Computed values

formula	symmetry	system	functional	remark	result
K2AgAs	Cmcm, orthorhombic	free carriers (electrons)	HSE06 with spin–orbit coupling	-	Seebeck coefficient at 600 K (doping 1e+18 per cm³) -510 μV/K; Seebeck coefficient at 600 K (doping 1e+19 per cm³) -315 μV/K; Seebeck coefficient at 600 K (doping 1e+20 per cm³) -147 μV/K; Seebeck coefficient at 600 K (doping 1e+21 per cm³) -61 μV/K
MgHfF6	R-3, rhombohedral	valence-band holes	HSE06 with spin–orbit coupling	The holes are so heavy that they may hop rather than move in bands, which the calculation assumes	Seebeck coefficient at 600 K (doping 1e+18 per cm³) 888 μV/K; Seebeck coefficient at 600 K (doping 1e+19 per cm³) 690 μV/K; Seebeck coefficient at 600 K (doping 1e+20 per cm³) 491 μV/K; Seebeck coefficient at 600 K (doping 1e+21 per cm³) 292 μV/K
ZnSO4	Pnma	electrons	r²SCAN with spin–orbit coupling	-	Seebeck coefficient at 600 K (doping 1e+18 per cm³) -487 μV/K; Seebeck coefficient at 600 K (doping 1e+19 per cm³) -291 μV/K; Seebeck coefficient at 600 K (doping 1e+20 per cm³) -119 μV/K
AgVOF4	P2_1/c, monoclinic	valence-band holes	r²SCAN with spin–orbit coupling	The holes are so heavy that they may hop rather than move in bands, which the calculation assumes	Seebeck coefficient at 600 K (doping 1e+18 per cm³) 789 μV/K; Seebeck coefficient at 600 K (doping 1e+19 per cm³) 590 μV/K; Seebeck coefficient at 600 K (doping 1e+20 per cm³) 392 μV/K; Seebeck coefficient at 600 K (doping 1e+21 per cm³) 191 μV/K
K2SrCr2O8	R-3m, rhombohedral	valence-band holes	HSE06 with spin–orbit coupling	-	Seebeck coefficient at 600 K (doping 1e+18 per cm³) 755 μV/K; Seebeck coefficient at 600 K (doping 1e+19 per cm³) 557 μV/K; Seebeck coefficient at 600 K (doping 1e+20 per cm³) 360 μV/K; Seebeck coefficient at 600 K (doping 1e+21 per cm³) 175 μV/K
Mg2GaPN4	Pmn2_1, orthorhombic	valence-band holes	HSE06 with spin–orbit coupling	-	Seebeck coefficient at 600 K (doping 1e+18 per cm³) 733 μV/K; Seebeck coefficient at 600 K (doping 1e+19 per cm³) 535 μV/K; Seebeck coefficient at 600 K (doping 1e+20 per cm³) 337 μV/K; Seebeck coefficient at 600 K (doping 1e+21 per cm³) 143 μV/K
BaCuSeF	P4/nmm, tetragonal	free carriers (electrons)	r²SCAN with spin–orbit coupling	-	Seebeck coefficient at 600 K (doping 1e+18 per cm³) -498 μV/K; Seebeck coefficient at 600 K (doping 1e+19 per cm³) -303 μV/K; Seebeck coefficient at 600 K (doping 1e+20 per cm³) -129 μV/K
ZnAl2B28	P1, triclinic	free carriers (electrons)	HSE06 with spin–orbit coupling	-	Seebeck coefficient at 600 K (doping 1e+18 per cm³) -628 μV/K; Seebeck coefficient at 600 K (doping 1e+19 per cm³) -430 μV/K; Seebeck coefficient at 600 K (doping 1e+20 per cm³) -237 μV/K; Seebeck coefficient at 600 K (doping 1e+21 per cm³) -64 μV/K